orthorhombic Na2CuAs (Cmcm) by r2SCAN, of the electrons alone, at long wavelengths => birefringence 1.107, refractive index 3.072
Sr3As10P4 (P21/c) by r2SCAN, of the electrons alone, at long wavelengths => birefringence 0.197, refractive index 3.013
defect chalcopyrite HgAl2S4 by r2SCAN, of the electrons alone, at long wavelengths => birefringence 0.083, refractive index 2.307
wurtzite BP by HSE06, of the electrons alone, at long wavelengths => birefringence 0.076, refractive index 2.880; vs expt.: BP (F-43m): refractive index 3
monoclinic BeGe2F6 (C2) by r2SCAN, of the electrons alone => birefringence 0.099, refractive index 1.588
monoclinic NbVS4Br4 (C2) by r2SCAN, of the electrons alone => birefringence 0.564, refractive index 2.443
monoclinic KSeO2F (P21/m) by HSE06, of the electrons alone, at long wavelengths => birefringence 0.091, refractive index 1.495
tetragonal SrTiN2 (P4/nmm) by r2SCAN, of the electrons alone, at long wavelengths => birefringence 0.174, refractive index 2.696
orthorhombic CsLuF4 (Cmcm) by r2SCAN, of the electrons alone => birefringence 0.009, refractive index 1.448
α-PbSnF4 by r2SCAN, of the electrons alone, at long wavelengths => birefringence 0.088, refractive index 1.922
Zr2WO6F2 (Cmm2) by r2SCAN, of the electrons alone, at long wavelengths => birefringence 0.445, refractive index 2.059
hexagonal BaSrTh2N4 (P-6m2) by r2SCAN, of the electrons alone, at long wavelengths => birefringence 0.072, refractive index 2.722
cubic Cs2GeF6 (Fm-3m) by HSE06, of the electrons alone, at long wavelengths => birefringence 0.000, refractive index 1.390
tetragonal ordered LiI0.4Br0.6 (I4/mmm) by r2SCAN, of the electrons alone => birefringence 0.021, refractive index 1.860
orthorhombic Tl2Se2S (Cmc21) by r2SCAN, of the electrons alone, at long wavelengths => birefringence 0.344, refractive index 3.187
rhombohedral Li3TlCl6 (R3) by r2SCAN, of the electrons alone, at long wavelengths => birefringence 0.002, refractive index 1.862
trigonal Mg2PbP2 (P-3m1) by r2SCAN, of the electrons alone, at long wavelengths => birefringence 0.099, refractive index 3.598
monoclinic RhReAs2Te2 (P21) by r2SCAN, of the electrons alone, at long wavelengths => birefringence 0.564, refractive index 4.750
rhombohedral K4Te3 (R-3m) by r2SCAN, of the electrons alone, at long wavelengths => birefringence 0.711, refractive index 2.059
2H-PbI2 (P-3m1) by r2SCAN, of the electrons alone, at long wavelengths => birefringence 0.316, refractive index 2.379; vs expt.: refractive index 2.7
KNaAl2Se4 (C2) by r2SCAN, of the electrons alone, at long wavelengths => birefringence 0.188, refractive index 2.030
monoclinic Li2AlCl5 (P21) by r2SCAN, of the electrons alone, at long wavelengths => birefringence 0.017, refractive index 1.596
Hf2GeN2I4 (Pm) by r2SCAN, of the electrons alone => birefringence 0.486, refractive index 2.431
monoclinic MgBe2Br6 (C2/m) by r2SCAN, of the electrons alone => birefringence 0.046, refractive index 1.841